Computed values

compound	space group	case	method	remark	result	lab value
lanthanum iridium germanide LaIrGe	I41md, #109	ε_[001] = -1.6%, uniaxial	r2SCAN	-	average transverse strain 0.673 %	-
fcc Fe	-	-	PBE	not the ground state	density 8.803 g/cm^3; ⟨d_NN⟩ 2.461 angstrom; unit-cell edge length a 3.480 angstrom; average distance from the Fe site to its 12 nearest neighbors 2.461 angstrom	density 7.65 g/cm³ (γ, fcc, high-temperature phase), a = 3.647 Å (γ (fcc), phase stable 912-1394 C)
intermetallic Ca3Ga8	Immm, #71	-	r2SCAN	-	density of electronic states g(E) within roughly 0.4 eV on either side of the Fermi level 0.311 states/eV per atom	-
gallium nitride GaN	P63/mmc, #194	-	PBE	-	calculated band gap 1.30 eV	GaN (wurtzite, P63mc): band gap 3.44 eV (300 K)